First-principles data

| Formula | System | Functional | Remark | Result |
|---|---|---|---|---|
| ZnSe (F-43m) with Al on 6.25% of the Zn sites (1.4×10²¹ cm⁻³) | periodic array of neutral dopants, at the undoped r2SCAN lattice, no spin-orbit coupling | r²SCAN | not checked against measurements; the sampled k-points may miss some valleys | Fermi energy measured from the bottom of the conduction band 1.323 eV |
| InGaZnO4:Nb (R3m) at a doping concentration of 7.7×10²⁰ cm⁻³ (6.25% of In replaced) | Ga/Zn layer-ordered crystal, charge-neutral dopants repeated periodically, cell at the pristine-host r2SCAN lattice, dopant site 3m, spin-orbit omitted | TASK on r²SCAN geometries | not checked against measurements; another form is close in energy, and other methods may prefer it; dopant states pin the Fermi level, so the carrier count is an estimate | Fermi level relative to the conduction band minimum in the rigid-band model of the undoped host with the same number of electrons 0.824 eV; DOS(E_F) of the pristine host under equivalent rigid-band electron doping 1.4e+21 per eV per cm³ |
| Zn2SnO4 (P4122), with 6.25% of Zn replaced by W (1.5 × 10^21 cm^-3) | neutral dopants periodically arranged on sites of symmetry 2 with 6-fold oxygen coordination, undoped lattice constants from r2SCAN, SOC omitted | HSE06 on r²SCAN geometries | not checked against measurements | Fermi level relative to the conduction band minimum in the rigid-band model of the undoped host with the same number of electrons 1.385 eV; DOS(E_F) of the pristine host under equivalent rigid-band electron doping 2.2e+21 per eV per cm³ |
| cubic SrTiO3 (Pm-3m) containing 2.1×10²¹ cm⁻³ substitutional W on Ti sites (12.5% site fraction) | periodic dopants in charge state q = 0, undoped lattice parameters from r2SCAN, w/o SOC | LAK on r²SCAN geometries | not checked against measurements | Fermi level position above the CBM (pristine host, same electron density, compensating jellium) 0.336 eV |
| GaAlAs2 in the P-4m2 structure with 12.5% Si occupancy of the Ga sublattice (1.4×10²¹ cm⁻³) | ordered alloy, neutral dopants in a periodic supercell, undoped r2SCAN lattice parameters, without SOC | TASK on r²SCAN geometries | not checked against measurements; the sampled k-points may miss some valleys | Fermi energy measured from the bottom of the conduction band 0.558 eV |
| Ga-doped ZnSe (F-43m, 3.4×10²⁰ cm⁻³, 1.56% of Zn sites substituted) | periodic dopants in charge state q = 0, undoped lattice parameters from r2SCAN, w/o SOC | r²SCAN | not checked against measurements | Fermi level position above the CBM (pristine host, same electron density, compensating jellium) 0.878 eV |
| ZnTe (F-43m) with I on 6.25% of the Te sites (1.1×10²¹ cm⁻³) | periodic array of neutral dopants, at the undoped r2SCAN+rVV10 lattice, no spin-orbit coupling | r²SCAN | not checked against measurements; the sampled k-points may miss some valleys | Fermi energy measured from the bottom of the conduction band 0.709 eV |
| cubic BN (F-43m) with Ge on 3.12% of the B sites (2.7×10²¹ cm⁻³) | periodic array of neutral dopants, at the undoped r2SCAN lattice, no spin-orbit coupling | TASK on r²SCAN geometries | not checked against measurements | Fermi level position above the CBM (pristine host, same electron density, compensating jellium) 0.790 eV |